First-principles data

- orthorhombic Ti₄C₂P (Cmcm): DFT (r2SCAN) optical absorption per unit volume of a small spherical particle in water between 400 and 700 nm 13 μm²/μm³, optical absorption per unit volume of a small spherical particle in water between 700 and 1350 nm 5.9 μm²/μm³
- RaTeSe2 (Pm): r2SCAN+rVV10 L* 61, CIELAB a* (+ red, − green) 4, CIE b* 6, chroma C* 7
- Ca3In2P4 (Pnnm): r2SCAN shifted to the HSE06 gap refractive index along the a axis at 589 nm 3.22, index of refraction for b-polarized light (589 nm) 3.45, refractive index n_c at 589 nm 3.34
- orthorhombic intermetallic LaY₂Ru (Cmcm): DFT (r2SCAN) compression modulus 44 GPa
- monoclinic CeAg₂SnBr₈ (cerium silver tin bromide) (P2/m): r2SCAN+rVV10 density of states at the Fermi level 0.66 per eV per atom
- orthorhombic intermetallic NdCoGa (Pnma): DFT (r2SCAN) occupation n_4p per Ga atom 2.3, centre of gravity of the occupied Ga 4p states with respect to the Fermi energy -2.11 eV
- Mn5Ti(PO4)6 (P1): r2SCAN+U shifted to the HSE06 gap refractive index extrapolated to infinite wavelength 1.94, optical dielectric constant 3.75, refractive index at 589 nm 2.40, long-wavelength Δn 0.066, Δn at 589 nm 0.616, direct absorption onset at α = 1 μm⁻¹ 2.06 eV
- AgIn2SbTe2 (I-4m2): r2SCAN+rVV10 mean atoms-in-molecules (AIM) basin volume for Ag 25.5 Å³, mean atoms-in-molecules (AIM) basin volume for In 26.2 Å³, mean atoms-in-molecules (AIM) basin volume for Sb 41.2 Å³, mean atoms-in-molecules (AIM) basin volume for Te 42.1 Å³